HSE06 predicts that MgC2 in P4_2/mnm (+1.5% (110) biaxial strain, out-of-plane dimension fixed) has a theoretical E_gap of 3.90 eV.
HSE06+D3 predicts that InAlSe3 in Cmc2_1 (biaxial ε∥ = +3%, (010) plane) has a theoretical E_gap of 1.70 eV.
PBEsol gives Au2HgSiSe3Te in Cm a theoretical E_gap of 0.00 eV.
r2SCANh gives Ca4NiSe6 in R-3c a theoretical E_gap of 0.62 eV.
LDA predicts that ordered Al1.5Ga0.5Se3 in Cm (+3% (001) biaxial strain, out-of-plane dimension fixed) has a theoretical E_gap of 1.84 eV.
PBEsol+DMFT gives Cr2VWN4 in P3m1 a theoretical E_gap of 0.00 eV.
rVV10 gives C10H10O4Se2 in P-1 (in the C10H10O4S2 lattice) (remark: doubtful: the cell isn't fully relaxed) a theoretical E_gap of 2.40 eV.
HSE06 gives ordered Sn0.5Ge0.5Se0.125S0.125Te0.75 in Pm (biaxial ε∥ = -1%, (001) plane) a theoretical E_gap of 0.44 eV.
PBEsol gives Ni5Al in Pmmn a theoretical E_gap of 0.00 eV.
r²SCAN predicts that FePtCu2 in I-4m2 has a theoretical E_gap of 0.00 eV.
HSE06+D3 gives SeO3 in Cmcm a theoretical E_gap of 4.27 eV.
HSE06 gives ordered In0.5Ga0.25Al0.25N in Imm2 (biaxial ε∥ = +1%, (001) plane) a theoretical E_gap of 1.40 eV.
HSE06 gives Hf3Zr2MnGaSb2 in Amm2 (nonmagnetic calculation) a theoretical E_gap of 0.00 eV.
HSEsol predicts that In2P2SnO8 in P-3 has a theoretical E_gap of 3.76 eV.
PBEsol predicts that ordered HfTe0.25Se0.75 in Cc (Cc ordered phase, 38% dissimilar pairs) has a theoretical E_gap of 0.00 eV.
evGW0@r2SCAN gives C2H2N2S2 in Pbca (under an applied pressure of 1.5 GPa) a theoretical E_gap of 5.12 eV.
HSE06 predicts that BaScCuSe3 in Cmcm (+3% uniaxial strain along [100]) has a theoretical E_gap of 1.62 eV.
PBEsol gives Hf3TiC2S2 in P-3m1 (+2.4% biaxial strain in the (0001) plane) a theoretical E_gap of 0.00 eV.
HSE06 gives MgBeSi2As4 in I-4 (-3% (001) biaxial strain, out-of-plane dimension fixed) a theoretical E_gap of 1.72 eV.
HSE06+D3(BJ) predicts that C3H12InN in R3m has a theoretical E_gap of 5.74 eV.
HISS gives La4Y2Ge3Se3 in P-1 a theoretical E_gap of 0.00 eV.
HSE06 gives ScTiPd6 in P4/mmm a theoretical E_gap of 0.00 eV.
r²SCAN gives TaIr2 in Cmmm (uniaxial [100] strain of -4.5%, laterally clamped) a theoretical E_gap of 0.00 eV.
r2SCAN0 gives Bi3SbTe6 in R-3m (R-3m ordered phase, 17% dissimilar pairs) a theoretical E_gap of 1.37 eV.